Simulation summary

C1 Sn1 in P6$_3$mc, under uniaxial strain of +1.6% in the [11-20] direction / r2SCAN / orientationally averaged effective hole mass (harmonic average) 0.222 m₀ / E$_{strain}$ 2.947 meV per atom / axial stress under uniaxial loading (tensile positive) 3.752 GPa
Al1 Ga1 In1 N3 in I2$_1$2$_1$2$_1$ / r2SCAN (remark: doubtful: a label or description may not fit the structure that was computed) / volume 12.3 Å³/atom
Cl2 P1 in P-1 / r²SCAN+D3(BJ) / orientationally averaged effective hole mass (harmonic average) 1.330 m₀
Hf1 In1 Sc2 in P4/mmm / HSE06 / heat of formation -0.27 eV atom⁻¹
MgSc2CSn in P4/mmm / PBEsol / lowest zone-center optical phonon frequency (negative if imaginary) 142.0 cm⁻¹
As1 Ga2 In2 Sb3 in R-3m / HSE06 / calculated band gap E$_g$ 0.00 eV
Ga2 Hf1 Ir2 Mg2 Zr1 in P-4m2 / r2SCAN / density ρ 10.30 g/cm³ / mean nearest-neighbor separation 2.793 Å / a 4.498 Å / lattice constant c 6.709 Å / Ir-site bond length averaged over the 14 nearest neighbours 2.991 Å
Ag4 Ca2 Ge3 Sc1 in P-4m2 / PBEsol (remark: without LO-TO splitting) / highest optical phonon frequency at Γ 225 cm⁻¹
Bi1 Ca2 O6 Sb1 in R-3 / MACE-MPA-0 (machine-learned potential) / G$_{Hill}$ 57.17 GPa / aggregate Young's modulus Y (VRH) 147.9 GPa / C11 222.8 GPa / C12 104.6 GPa / C13 69.36 GPa / C33 166.9 GPa
C$_{18}$H$_8$B$_2$N$_4$O$_4$ in P-1, under 2 GPa / EV93 (remark: doubtful) / m$_e$* 2.44 m₀
W3Si2 in P4/mbm / SG4 / bulk modulus B$_0$ 270 GPa
Co5 Ni2 Pd1 Pt2 in P4/mmm / PBEsol / total magnetic moment per atom 1.11 μ_B/atom
Ge1 Hg3 S2 Se2 in Cmmm, using the Pb$_3$GeS$_2$Se$_2$ cell parameters / LDA / electronic density of states near the Fermi level (within about 0.2 eV) 0.417 states/eV per atom
Al3 Rh2 Ru1 in P4/mmm / PET-OMat-S (machine-learned potential) / C44 107.7 GPa / Poisson's ratio (Hill) 0.258 / longitudinal sound velocity v$_l$ (polycrystalline) 6.530 km/s / speed of sound (shear waves, polycrystal) 3.730 km/s / θ$_D$ from elastic constants 518.2 K
Ir12FeCo2 in I4/m / r2SCAN / density ρ 19.90 g/cm³ / mean nearest-neighbor separation 2.664 Å / a 6.011 Å / lattice constant c 11.46 Å / Fe-site bond length averaged over the 12 nearest neighbours 2.691 Å
N5 O1 V6 in I4/mmm / HSE06 / calculated band gap E$_g$ 0.00 eV